First-principles data

Compound & Case & Functional & Remark & ΔE$_{overall}$ per atom removed [eV] \\
\hline
β-ZrF$_{4}$(100) with one extra ZrF$_{4}$ unit & reaction Zr* + 4 F* + 2 THF(g) → ZrF4(THF)2(g) at the added Zr atom (originally bonded to 6 F), in-plane supercell area: 1.54 nm2 & r2SCAN+rVV10 & not checked against measurements & 0.07 \\
NiF2(110) & reaction Ni* + 2 F* + 2 Hhfac(g) → Ni vacancy + Ni(hfac)2(g) + 2 HF(g) at a top Ni atom (originally bonded to 5 F), 1.20 nm² cell & HSE06-D3(BJ)//r2SCAN+rVV10 & r2SCAN+rVV10 missed its lab check on which materials etch; a structure isn't fully relaxed; another spin state is close in energy & 3.47 \\
β-ZrF$_{4}$(100) with one extra ZrF$_{4}$ unit & reaction Zr* + 4 F* + 4 CH3OH(g) → Zr(OCH3)4(g) + 4 HF(g) at the added Zr atom (originally bonded to 6 F), in-plane supercell area: 1.54 nm2 & rev-vdW-DF2//r2SCAN+rVV10 & r2SCAN+rVV10 missed its lab check on which materials etch & 3.15 \\
GaF3(01-12) at its sixfold site & reaction Ga* + 3 F* + HCOOH(g) → Ga vacancy + GaF2(HCOO)(g) + HF(g) at a top Ga atom (originally bonded to 6 F), 2.01 nm² cell & ωB97M-V//r2SCAN+rVV10 & r2SCAN+rVV10 missed its lab check on which materials etch & 3.94 \\